Computed values

hexagonal La2O3 (P-3m1), Rh on La's site by r²SCAN (remark: this charge state isn't settled) → distance between Rh and its nearest neighbor O in the +5 charge state 1.94 Å, displacement of Rh from the lattice site in charge state +5 0.50 Å
ceria (CeO2), Rh on the Ce site (RhCe) by DD-RSH-CAM → distance between Rh and its nearest neighbor O in the -3 charge state 2.03 Å, displacement of Rh from the lattice site in charge state -3 1.36 Å
HfZrO4 (P-1), Rh on Hf's site, an ordered alloy by r²SCAN → distance between Rh and its nearest neighbor O in the +2 charge state 1.87 Å, displacement of Rh from the lattice site in charge state +2 0.24 Å, distance between Rh and its nearest neighbor O in the -1 charge state 1.99 Å, displacement of Rh from the lattice site in charge state -1 0.29 Å, distance between Rh and its nearest neighbor O in the -3 charge state 1.99 Å, displacement of Rh from the lattice site in charge state -3 0.89 Å